Computed values

RbCs$_2$AsF$_6$ [Fm$\bar{3}$m] / PBEsol+D3(BJ) / volume 20.1 Å³ per atom
Mn$_2$UGe$_2$ [I4/mmm] / PBEsol+SOC / density of states within about 0.2 eV of the Fermi level 1.703 states/eV per atom / largest spin moment on one atom 1.878 μB
beta-PbO, -0.8% [001] uniaxial strain / GLLB-SC / electron effective mass 0.43 electron masses
Bi$_4$SrO$_6$Br$_2$ [I4/mmm] / BEEF-vdW / density of states within about 0.4 eV of the Fermi level 0.200 states/eV per atom